Within TASK on r²SCAN geometries, InP (F-43m) with Se on 6.25% of the P sites (1.2×10²¹ cm⁻³) (periodic array of neutral dopants, at the undoped r2SCAN+rVV10 lattice, no spin-orbit coupling) (remark: the same calculation in HSE06 missed its lab check; the sampled k-points may miss some valleys) is found to have an increase in the absorption threshold energy on adding the same number of electrons to the undoped host in jellium of 0.937 eV, a Drude effective mass of the pure host with as many conduction electrons on a homogeneous positive background of 0.308 m0 and an unscreened plasma energy ħω_p of the undoped host at the same electron density in jellium of 2.34 eV.